DFT results

Task: estimate the HSE06 on r²SCAN geometries result for interstitial B at the Si core of the basal 90° Shockley partial in SiC in P63mc (4H polytype, Burgers vector 1/3⟨1-100⟩, line along ⟨11-20⟩, glide plane (0001), core structure: glide set, with the double-period reconstruction, one defect per 12.3 Å of line) (remark: the same calculation in r2SCAN missed its lab check in Si; the clean core has a lower form, which was corrected for; the core shifts or is rebuilt, so it depends on the defects' spacing).
Answer: binding energy to the dislocation in charge state +1 (positive = attractive) 3.12 eV and binding energy to the dislocation in charge state -1 (positive = attractive) 4.02 eV

Q: What does RPBE on PBEsol geometries give for substitutional Nb on the W site at the 1/2⟨111⟩ 71° mixed dislocation in W in Im-3m, #229 (Burgers vector 1/2⟨111⟩, line along ⟨111⟩, glide plane (110), one defect per 8.2 Å of line) (remark: the same calculation in r2SCAN missed its lab check)?
A: The defect–dislocation interaction energy, with attraction counted as positive is 0.31 eV.

Task: estimate the HSE06 on r²SCAN geometries result for O interstitial at the 90° Shockley partial dislocation in C in Fd-3m, #227 (Burgers vector 1/6⟨112⟩, line along ⟨110⟩, glide plane (111), core structure: glide set, with the double-period reconstruction, one defect per 10.1 Å of line) (remark: the same calculation in r2SCAN missed its lab check in Si).
Answer: binding energy to the dislocation in charge state 0 (positive = attractive) 5.84 eV

Task: estimate the dielectric-dependent r²SCAN hybrid on r²SCAN geometries result for In substituting for Ga at the P core of a 30° Shockley partial in GaP in F-43m, #216 (Burgers vector 1/6⟨112⟩, line along ⟨110⟩, glide plane (111), core structure: glide set, with its core atoms paired along the line, one defect per 15.4 Å of line) (remark: the same calculation in r2SCAN missed its lab check in Si).
Answer: binding energy to the dislocation in charge state 0 (positive = attractive) 0.27 eV

Q: What does DFT-r2SCAN give for O on S's site at the Zn core of the 30° Shockley partial in ZnS in F-43m (Burgers vector 1/6⟨112⟩, line along ⟨110⟩, glide plane (111), core structure: glide set, unreconstructed, one defect per 15.2 Å of line) (remark: this method missed its lab check in Si)?
A: The segregation energy to the dislocation with EF at VBM + 0.99 eV, sign chosen so that positive means attraction is 0.32 eV and the segregation energy to the dislocation with EF at VBM + 1.88 eV, sign chosen so that positive means attraction is 0.48 eV.

Task: estimate the DFT-r2SCAN result for Cd_Al at an a-type edge threading dislocation in AlN in P6_3mc, #186 (Burgers vector 1/3⟨11-20⟩, line along [0001], glide plane (1-100), core structure: 4 ring, one defect per 10.0 Å of line) (remark: this method missed its lab check in Si; the clean core has a lower form, which was corrected for).
Answer: segregation energy to the dislocation with EF at VBM + 0.56 eV, sign chosen so that positive means attraction 2.56 eV and segregation energy to the dislocation with EF at VBM + 3.09 eV, sign chosen so that positive means attraction 2.30 eV

Q: What does HSE06 on r²SCAN geometries give for Ga-site Be at a perfect (undissociated) screw dislocation in GaAs in F-43m, #216 (Burgers vector 1/2⟨110⟩, line along ⟨110⟩, core structure: glide set, reconstructed with a double period, one defect per 16.0 Å of line) (remark: the same calculation in r2SCAN missed its lab check in Si)?
A: The segregation energy to the dislocation with EF at VBM + 0.17 eV, sign chosen so that positive means attraction is 0.89 eV and the segregation energy to the dislocation with EF at VBM + 1.16 eV, sign chosen so that positive means attraction is 0.07 eV.

Task: estimate the DFT-r2SCAN result for cobalt on the gallium sublattice at a threading screw dislocation with b = [0001] in GaN in P6_3mc, #186 (Burgers vector [0001], line along [0001], lowest core structure found, one defect per 10.4 Å of line) (remark: this method missed its lab check in Si).
Answer: Eb to the dislocation (Eb > 0 attractive), EF at midgap, q_core = 0, q_bulk = -1 2.09 eV, binding energy to the dislocation in charge state +1 (positive = attractive) 3.30 eV, binding energy to the dislocation in charge state 0 (positive = attractive) 2.01 eV and binding energy to the dislocation in charge state -1 (positive = attractive) 1.10 eV

Task: estimate the HSE06 on r²SCAN geometries result for interstitial Zn at the Ga core of the 30° Shockley partial in GaSb in F-43m (Burgers vector 1/6⟨112⟩, line along ⟨110⟩, glide plane (111), core structure: glide set, with its core atoms paired along the line, one defect per 17.3 Å of line) (remark: the same calculation in r2SCAN missed its lab check in Si; an electronic state is unsure).
Answer: segregation energy to the dislocation with EF at VBM + 0.1 eV, sign chosen so that positive means attraction 1.07 eV and segregation energy to the dislocation with EF at VBM + 0.69 eV, sign chosen so that positive means attraction 0.81 eV

Q: What does DFT-r2SCAN give for palladium replacing silicon at the Shockley partial of 90° character in Si in Fd-3m, #227 (Burgers vector 1/6⟨112⟩, line along ⟨110⟩, glide plane (111), core structure: glide set, with the double-period reconstruction, one defect per 15.4 Å of line) (remark: this method missed its lab check)?
A: The segregation energy to the dislocation with EF at VBM + 0.07 eV, sign chosen so that positive means attraction is 1.02 eV and the segregation energy to the dislocation with EF at VBM + 0.59 eV, sign chosen so that positive means attraction is 1.19 eV.

Q: What does r²SCAN on PBEsol geometries give for 1/2⟨111⟩ screw dislocation with an F interstitial in Ta in Im-3m, #229 (Burgers vector 1/2⟨111⟩, line along ⟨111⟩, one defect per 8.5 Å of line) (remark: this method missed its lab check)?
A: The defect–dislocation interaction energy, with attraction counted as positive is 0.13 eV.

Q: What does dielectric-dependent r²SCAN hybrid on r²SCAN geometries give for Be on Al's site at the Al core of the 90° Shockley partial in AlAs in F-43m (Burgers vector 1/6⟨112⟩, line along ⟨110⟩, glide plane (111), core structure: glide set, with the double-period reconstruction, one defect per 16.1 Å of line) (remark: the same calculation in r2SCAN missed its lab check in Si; includes the potential of a charged line, which depends on the cell)?
A: The Eb to the dislocation (Eb > 0 attractive), EF at midgap, q_core = +1, q_bulk = -1 is 0.84 eV.

Q: What does dielectric-dependent r²SCAN hybrid on r²SCAN geometries give for O substituting for P at the In core of the full 60° dislocation in InP in F-43m, #216 (Burgers vector 1/2⟨110⟩, line along ⟨110⟩, glide plane (111), core structure: glide set, with a 5/7 ring and a single period, one defect per 16.7 Å of line) (remark: the same calculation in r2SCAN missed its lab check in Si; includes the potential of a charged line, which depends on the cell)?
A: The binding energy to the dislocation in charge state +1 (positive = attractive) is 0.78 eV.

Q: What does HSE06 on r²SCAN geometries give for a vacancy on the O site at an a+c threading mixed dislocation (TMD) in ZnO in P6_3mc, #186 (Burgers vector 1/3⟨11-23⟩, line along [0001], glide plane (1-100), lowest core structure found, one defect per 10.4 Å of line) (remark: the same calculation in r2SCAN missed its lab check in Si; may not be converged with the cell's size)?
A: The binding energy to the dislocation in charge state +2 (positive = attractive) is 2.02 eV and the binding energy to the dislocation in charge state 0 (positive = attractive) is 0.90 eV.

Q: What does DFT-r2SCAN give for antimony replacing germanium at the Shockley partial of 90° character in Ge in Fd-3m, #227 (Burgers vector 1/6⟨112⟩, line along ⟨110⟩, glide plane (111), core structure: glide set, with the single-period reconstruction, one defect per 16.1 Å of line) (remark: this method missed its lab check in Si)?
A: The segregation energy to the dislocation with EF at VBM + 0.02 eV, sign chosen so that positive means attraction is 0.22 eV and the segregation energy to the dislocation with EF at VBM + 0.25 eV, sign chosen so that positive means attraction is 0.56 eV.

Q: What does DFT-r2SCAN give for interstitial Li at the core of the 30° Shockley partial dislocation with B core atoms in BAs in F-43m, #216 (Burgers vector 1/6⟨112⟩, line along ⟨110⟩, glide plane (111), core structure: glide set, with its core atoms paired along the line, one defect per 13.5 Å of line) (remark: this method missed its lab check in Si; the clean dislocation would itself be charged; includes the potential of a charged line, which depends on the cell)?
A: The binding energy to the dislocation in charge state +1 (positive = attractive) is 1.02 eV.